Computed values

Within r2SCAN+rVV10, Sn(100) on InTaO4(010) (wolframite structure) is found to have a spacing of 2.23 Å.
the W(110)/MoC(101̄1) (tungsten carbide type) interface was studied in r2SCAN+rVV10, where its work of separation equals 4.72 J/m², its work of adhesion (at most twice the metal's surface energy) equals 4.72 J/m², its contact angle equals 78.0 degrees and its spacing equals 2.16 Å.
Cd₁₆O₃S₁₃ (P4̄m2) was studied in HSE06, where its theoretical band gap equals 1.47 eV.
I4/mmm Sr2TiO4(110) on F-43m BeS(110) was studied in r2SCAN+rVV10, where its work of separation equals 1.32 J/m², its shortest distance across equals 1.55 Å and its interface dipole equals -2.05 eV.
Within r2SCAN, WMoB (Fmmm) is found to have an energy of formation of -0.30 eV/atom.
Within r2SCAN+rVV10 with HSE06 band edges, TiO₂(110) [P4₂/mnm] on a cubic Si(111) substrate is found to have a valence offset (film less substrate) of -2.83 eV and a conduction offset (film less substrate) of -0.573 eV. Experimentally, the interface of Si with TiO2 (amorphous) has a conduction band offset of 0.1 eV (TiO2's edge is the higher, film). Experimentally, the interface of Si with TiO2 (anatase) has a valence band offset of 1 eV (Si's edge is the higher, film, amorphous interfacial layer present, temperature-dependent leakage current).
Within r2SCAN+rVV10, cubic SrSe(100) grown on tetragonal SrS₂(112), fit 2 is found to have a work of separation of 0.627 J/m², a shortest distance across of 2.89 Å and an interface dipole of -0.0727 eV.
hexagonal PtSb(101̄0) grown on orthorhombic BaTiO₃(010) was studied in r2SCAN+rVV10 (remark: this method failed a lab check: work of separation), where its work of separation equals 0.673 J/m².
Within r2SCAN+rVV10 with HSE06 band edges, cubic BaO(100) on a tetragonal Bi₂OS₂(001) substrate is found to have a valence offset (film less substrate) of -0.347 eV and a conduction offset (film less substrate) of 1.94 eV.
tetragonal MgF₂(100) on a trigonal HfS₂(0001) substrate was studied in r2SCAN+rVV10 with HSE06 band edges, where its valence offset (film less substrate) equals -4.25 eV and its conduction offset (film less substrate) equals 3.54 eV.
Within r2SCAN+rVV10, orthorhombic Li₃PO₄(100) grown on orthorhombic Cu₂ZnSiS₄(110) is found to have a work of separation of 0.396 J/m², a shortest distance across of 2.04 Å and an interface dipole of -0.818 eV.
Within r2SCAN+rVV10 with HSE06 band edges, the Zn(101̄0)/ML antimonene contact (remark: this method failed a lab check: a barrier's change between two contacts, against spectra) is found to have an electron barrier of 0.772 eV and a hole barrier of 0.698 eV.
a TiGe₂/InP(110) Schottky contact was studied in r2SCAN with HSE06 band edges (remark: this method failed a lab check: a barrier's change between two contacts on one III–V crystal; this method failed a lab check: a barrier's change between two nitrides or other such compounds on Si or Ge), where its electron barrier equals 0.192 eV and its hole barrier equals 1.14 eV.
AlGaN (Al fraction 0.625)/AlGaN (Al fraction 0.375), pseudomorphic on Al₀.₆₂₅Ga₀.₃₇₅N(0001) was studied in HSE06 + SOC (remark: this method failed a lab check: barrier for holes), where its hole barrier from the first layer into the second equals -0.194 eV.
Within r2SCAN+rVV10 with HSE06 band edges, F-43m CuI(110) on I-42d CuGaS2(110) is found to have a valence offset (film less substrate) of 0.114 eV and a conduction offset (film less substrate) of 0.486 eV.
TiTa₃V₈B₈C₄ (Cmmm) was studied in PBEsol, where its bulk modulus equals 297 GPa.
Within r2SCAN+rVV10, orthorhombic Ni₂Si(001) grown on rhombohedral B₆O(011̄2) is found to have a shortest distance across of 1.89 Å and an interface dipole of 0.130 eV.
Within r2SCAN+rVV10, orthorhombic GeSe(100) grown on rhombohedral Bi₄Te₃(101̄4) is found to have a work of separation of 0.358 J/m², a shortest distance across of 3.10 Å and an interface dipole of 0.110 eV.
monolayer MoSi2N4 on VS2 was studied in r2SCAN+rVV10 with HSE06 band edges (remark: this method failed a lab check: a barrier's change between two contacts, against spectra), where its electron barrier equals 1.92 eV and its hole barrier equals 0.462 eV.
F-43m BeTe(100) on P212121 GeF2(100) was studied in r2SCAN+rVV10 with HSE06 band edges, where its valence offset (film less substrate) equals 2.46 eV and its conduction offset (film less substrate) equals -0.296 eV.
AlPSb (Sb fraction 0.25)/AlP, pseudomorphic on AlAs₀.₀₆₂₅P₀.₉₃₇₅(001) was studied in HSE06 + SOC, where its electron barrier from the first layer into the second equals 0.0222 eV, its hole barrier from the first layer into the second equals 1.01 eV, its theoretical first layer's gap equals 1.20 eV and its theoretical second layer's gap equals 2.23 eV.
Within r2SCAN+rVV10, hexagonal TaB₂(101̄2) grown on tetragonal ZnF₂(100) is found to have a shortest distance across of 2.00 Å and an interface dipole of -1.17 eV.
Fm-3m HfC(100) on P-3m1 NiTe2(0001), fit 2 was studied in r2SCAN+rVV10, where its work of separation equals 0.850 J/m², its shortest distance across equals 2.28 Å and its contact potential equals -0.387 eV.
Within r2SCAN+rVV10, orthorhombic Ca₂GeO₄(010) grown on orthorhombic Ca₂SiO₄(010), fit 2 is found to have a work of separation of 2.67 J/m², a shortest distance across of 2.30 Å and an interface dipole of 0.185 eV.